DFT results

crystal, symmetry, method, result
Ca2MnAu4Ga3, P-4m2, r²SCAN, density of states at the Fermi level 0.42 per eV per atom
cubic Cl8 Na6 Ni1, Fm-3m, HSE, largest unsigned sphere-projected magnetic moment among nickel sites 1.71 Bohr magnetons
monoclinic C13H13N, P2_1, r2SCAN+rVV10, C–H nearest-neighbor distance 1.08 Å; C–N nearest-neighbor distance 1.32 Å; C–C nearest-neighbor distance 1.37 Å
rippite (KNbSi2O7), -, HSE, computed bandgap 5.27 eV
tetragonal Cu1 Ga5 S8, P-42m, r²SCAN, stiffness coefficient c11 81.9 GPa; stiffness coefficient c12 47.9 GPa; stiffness coefficient c13 35.4 GPa; stiffness coefficient c33 76.7 GPa; stiffness coefficient c44 39.8 GPa; stiffness coefficient c66 55.3 GPa
Sc3CuGe3, C2/m, r²SCAN, R at λ = 450 nm 47 %; R at λ = 550 nm 47 %; R at λ = 633 nm 48 %; R at λ = 650 nm 47 %
Sc5Si2Te2, Cmce, r²SCAN, mean atomic volume 21.4 Å^3/atom
BaIn2Ge2, P-3m1, r²SCAN, volume-specific absorption cross-section σ_abs/V of a small sphere in H₂O (400–700 nm) 9.2 μm²/μm³; volume-specific absorption cross-section σ_abs/V of a small sphere in H₂O (700–1350 nm) 2.7 μm²/μm³
tetragonal Cu9 Sn4 Sr1, I4/mcm, r²SCAN, Cu 3d orbital occupancy per atom 9.8; occupied Cu 3d band center relative to the Fermi level -3.31 eV; Sn 5s orbital occupancy per atom 1.5; occupied Sn 5s band center relative to the Fermi level -8.01 eV; Sn 5p orbital occupancy per atom 3.4; occupied Sn 5p band center relative to the Fermi level -3.59 eV
monoclinic Ag2 Ga5 Zn4, C2/m, r²SCAN, mean atomic volume 16.9 Å^3/atom
orthorhombic HgO2 (mercury peroxide), Pbca, r2SCAN+rVV10, hole effective mass along the b axis 0.73 mₑ; effective hole mass parallel to a 1.1 mₑ; m_h* along c 2.7 mₑ
VRuRhGa, P4mm, r²SCAN, V–Ru nearest-neighbor distance 2.56 Å; Rh–Ga nearest-neighbor distance 2.59 Å
Ba2MnGaTe5, Cmc21, r2SCAN+rVV10, Ga NQCC (absolute value) 13.3 MHz; position of the highest-frequency peak in the gallium NQR spectrum 7.17 MHz
tetragonal Cl2 Cs2 F2 Hg1, I4/mmm, r2SCAN+rVV10, Cl NQCC (absolute value) 28.2 MHz; position of the highest-frequency peak in the chlorine NQR spectrum 14.1 MHz; principal component of the electric field gradient at the fluorine site 8.25 ×10²¹ V/m²; EFG asymmetry (F) 0.14
BaWTeO5F2, P21/c, r²SCAN, ΔE_f -2.52 eV atom⁻¹
monoclinic Hf1 Ru1 Ti4, C2/m, r²SCAN, stiffness coefficient c11 252 GPa; stiffness coefficient c12 95.0 GPa; stiffness coefficient c13 81.5 GPa; stiffness coefficient c22 227 GPa; stiffness coefficient c23 91.9 GPa; stiffness coefficient c33 234 GPa
rhombohedral Co8 Ta1 Zr3, R3m, r²SCAN, density of states at the Fermi level 0.73 per eV per atom
monoclinic Cu2 Sc1 Te3, C2/m, r2SCAN+rVV10, ΔE_f -0.64 eV atom⁻¹
monoclinic C8H8Cl2CoN4S2, C2/c, r2SCAN+rVV10, computed direct gap E_g^dir 1.73 eV
orthorhombic Nb2 Sn1 Ta1, Ama2, r²SCAN, "ω_p 3.39 eV; v_F,rms 2.59 ×10⁵ m/s; ρ_0 × λ 12.0 ×10⁻¹⁶ Ω m²; ħω_p,min 3.26 eV; max. plasma freq. 3.57 eV; resistivity scaling figure of merit ρλ for the best axis 11.3 ×10⁻¹⁶ Ω m²"
monoclinic Bi1 In1 Te3, P2_1/m, r2SCAN+rVV10, In–Te nearest-neighbor distance 2.71 Å; Bi–Te nearest-neighbor distance 3.06 Å
tetragonal As1 Mg1 Na1 O4, I-4, r²SCAN, conduction-band effective mass 0.49 mₑ
orthorhombic Co1 V5, Cmmm, r²SCAN, volume-specific absorption cross-section σ_abs/V of a small sphere in H₂O (400–700 nm) 11 μm²/μm³; volume-specific absorption cross-section σ_abs/V of a small sphere in H₂O (700–1350 nm) 3.8 μm²/μm³
trigonal Ga1 I8 In2 Rb1, P-3, r2SCAN+rVV10, mean atomic volume 44.1 Å^3/atom
monoclinic F7 Ge1 Ta1, P2_1, r2SCAN+rVV10 shifted to the HSE06 gap, absorption threshold for vertical transitions at α = 1 μm⁻¹ 5.88 eV; computed blueshift of the absorption onset from the bandgap 0.11 eV; absorption threshold for vertical transitions at α = 10 μm⁻¹ 5.94 eV; direct-transition absorption coefficient α(589 nm) 0.00 per μm; theoretical maximum power conversion efficiency of a 0.5 μm thick solar cell from direct absorption 0.0 %
orthorhombic Ga2 Y1 Zn10, Fmmm, r²SCAN, Ga 4p orbital occupancy per atom 3.2; occupied Ga 4p band center relative to the Fermi level -4.44 eV
Y3NS2, P-3m1, r²SCAN, ΔE_f -2.13 eV atom⁻¹
tetragonal Br3 Eu1 Rb1, I4/mcm, r2SCAN+rVV10, electron mass m* in the basal (ab) plane 0.38 mₑ; electron effective mass along [001] 0.36 mₑ
BaBi2SnS6, R3, r2SCAN+rVV10, stiffness coefficient c15 5.5 GPa
triclinic C16H22ORu, P-1, r2SCAN+rVV10, energy above the convex hull 144 meV per atom; atomization energy per atom 4.70 eV atom⁻¹; density 1.71 g/cm³
tetragonal As2 Ca1 Pd5 Sr1, P4/mmm, r²SCAN, stiffness coefficient c11 107 GPa; stiffness coefficient c12 1.4 GPa; stiffness coefficient c13 50.8 GPa; stiffness coefficient c33 92.7 GPa; stiffness coefficient c44 39.2 GPa; stiffness coefficient c66 15.3 GPa
K3WS4, Pnma, r2SCAN+rVV10, mean Bader atomic volume of potassium 21.6 Å³; mean Bader atomic volume of tungsten 16.3 Å³; mean Bader atomic volume of sulfur 35.7 Å³